rhombohedral Sc2TeSe (R-3m) by GGA-PBEsol -> lowest zone-center optical phonon frequency (negative if imaginary) 123.1 1/cm
tetragonal Cs4RbCuO2Se (P4/mmm), Ba on the Rb site, sublattice concentration 1/4 by HSE06 hybrid DFT -> calculated largest Eg near the Fermi energy 1.599 eV, total spin moment ms of the cell 1 μ_B, maximum local spin moment 0.033 μ_B
Pd3InSn2 (Cmcm), (110) surface, 12.2 Å film by r2SCAN+SOC -> electron work function 4.36 eV
tetragonal Tl2MnSiSe4 (I-42m) by HSE06 hybrid DFT (remark: not the ground state) -> net spin moment 0.62 Bohr magnetons per atom
trigonal La2Au6Al (P-3m1), neutral Au self-interstitial, cell size N_atoms = 27 by r2SCAN meta-GGA -> D(E) averaged from about 0.4 eV below to about 0.4 eV above EF 0.458 states/eV per atom
hexagonal Zr3Hf3Ge2P (P-62m) by LAK -> D(E) averaged from about 0.4 eV below to about 0.4 eV above EF 0.319 states/eV per atom
Y8ZnP3Te4 (R-3m), neutral Te vacancy (site 1 of 2), 32-atom cell by r2SCAN+SOC -> D(E) averaged from about 0.4 eV below to about 0.4 eV above EF 0.528 states/eV per atom
tetragonal Sc4ZrAg5 (P4/mmm), (110) surface, 9.5 Å thick layer by r2SCAN meta-GGA -> E_surf 1.24 J m⁻²
tetragonal Hf2Pd9Sn (P4/mmm), neutral Hf on the Pd site (site 4 of 4), cell size N_atoms = 24 by r2SCAN+SOC -> D(E) averaged from about 0.4 eV below to about 0.4 eV above EF 0.335 states/eV per atom
monoclinic U2SbAsSe2 (P21/m), (010) surface, 4.0 Å thick layer by DFT-LDA (remark: doubtful: it includes the strain energy of another functional's geometry) -> E_surf 1.01 J m⁻²
rhombohedral ScAl2CNO (R-3m), Cl on the O site, sublattice concentration 1/8 by DFT-LDA (remark: doubtful) -> total spin moment ms of the cell 0.000 μ_B, maximum local spin moment 0.000 μ_B
monoclinic InGa2AlSb4 (C2) by HSE06 hybrid DFT -> calculated largest Eg near the Fermi energy 0.767 eV, calculated HOMO-LUMO energy gap ΔEHL 0.767 eV